DFT results

unsupported 7-cation-layer HfO₂ (100) slab cleaved from the tetragonal P42/nmc phase, indexed on a 3.6 × 3.6 × 5.2 Å cell, bare by r2SCAN+rVV10 (remark: not checked against measurements) → ⟨M–O⟩ bond length of 3-coordinated surface O atoms 2.14 Å, ⟨q_Bader⟩ of surface O_3c -1.32 e